DFT results

GeSb2Se4, sheet, +1% uniaxial strain in its plane, at right angles to a shortest lattice vector | DFT-LDA (remark: doubtful) | electron affinity 4.87 eV
SnSSe, isolated sheet | HSEsol | electron affinity 5.18 eV
GeBi2Se2Te2, sheet | HSE06@PBE (remark: doubtful) | electron affinity 5.02 eV
CaH2O2, isolated sheet, biaxially strained in plane by -3% | HSE06@PBE | electron affinity 0.95 eV
InSe, isolated sheet, biaxially strained in plane by +1.5% | PBE+D3(BJ)+SOC | electron affinity 4.73 eV
Al2NCl, isolated sheet | HSE06+D3(BJ) | electron affinity 2.56 eV
Bi3SbTe6, sheet, +2.4% biaxial strain in its plane | DFT (r2SCAN) (remark: doubtful) | electron affinity 4.60 eV
SnS2, sheet | DFT (PBEsol) | electron affinity 5.59 eV
AuCuO4F2, isolated sheet | DFT (PBE) | electron affinity 5.91 eV
ZrSn3S8, isolated sheet | DFT (r2SCAN) | electron affinity 5.84 eV
BiSbSe3, sheet, +1.2% biaxial strain in its plane | DFT (PBE) | electron affinity 5.24 eV
HfSSe, isolated sheet | DFT (r2SCAN) | electron affinity 5.09 eV
Bi2Te3, isolated sheet | HSE06+D3(BJ) | electron affinity 4.13 eV
ordered Sc2Se1.5Te1.5, isolated sheet | revTPSS | electron affinity 4.93 eV
ordered MoSe0.5S1.5, isolated sheet | r2SCAN+rVV10 (remark: doubtful) | electron affinity 3.85 eV
InSbSe3, isolated sheet | DFT (PBEsol) (remark: doubtful) | electron affinity 4.65 eV
HfS2, sheet | revPBE | electron affinity 5.07 eV
ZrSSe, sheet | hybrid DFT (HSE06) | electron affinity 5.47 eV
PbO, isolated sheet | DFT-LDA | electron affinity 2.32 eV
As, isolated sheet, +3% in-plane uniaxial strain perpendicular to the shortest lattice vector | DFT (PBEsol) | electron affinity 3.87 eV
ordered TlCl0.5I0.5, isolated sheet, biaxially strained in plane by +6% | DFT (PBE) (remark: doubtful) | electron affinity 2.90 eV
MoS2, isolated sheet, biaxially strained in plane by -0.8% | hybrid DFT (HSE06) | electron affinity 3.90 eV
ordered Ga2Se1.5Te1.5, isolated sheet, at the lattice parameters of Sb4Se3Te3 | DFT (r2SCAN) (remark: doubtful: a control may not isolate what it is meant to, or may not be quite as described) | electron affinity 4.93 eV
VReSe2S2, sheet, +0.5% uniaxial strain in its plane, at right angles to a shortest lattice vector | DFT (r2SCAN) (remark: doubtful) | electron affinity 4.43 eV
BiSbSeTe2, isolated sheet, +4.5% in-plane uniaxial strain perpendicular to the shortest lattice vector | PW91 | electron affinity 4.67 eV
GeSb2Te4, isolated sheet | DFT (r2SCAN) | electron affinity 4.20 eV
TiSnS4, isolated sheet | SCAN | electron affinity 6.42 eV
Sb3InSe2Te4, isolated sheet, ΔL/L0 = +1.5% along the in-plane direction orthogonal to a shortest lattice vector, other dimensions clamped | DFT (PBE) (remark: doubtful) | electron affinity 4.49 eV
ordered MoS0.5Se1.5, isolated sheet, biaxially strained in plane by +2.25% | HSE06@PBE (remark: doubtful) | electron affinity 3.58 eV
ScSbSeTe2, isolated sheet | DFT (PBE) (remark: doubtful) | electron affinity 3.55 eV
BiSbS3, isolated sheet, biaxially strained in plane by +0.8% | DFT (PBE) (remark: doubtful) | electron affinity 5.28 eV
PbI2, isolated sheet | DFT-LDA | electron affinity 4.00 eV